{"compound": "Sb4Te5Se", "space_group": "R-3m", "method": "r2SCAN+rVV10", "energy of formation [eV/atom]": -0.16}
{"compound": "antifluorite Mg2Sn", "space_group": "Fm-3m", "method": "r²SCAN", "energy of formation [eV/atom]": -0.26, "experiment": "formation enthalpy = -0.256 eV/atom (fluorite structure, relative to gray tin)"}